With DFT-HSE06, we obtain for Br2 Cl4 Rb2 Ti1 (I4/mmm) ((001) biaxial strain, ε = +2.4%) a volume per atom of 31.8 Å3/atom.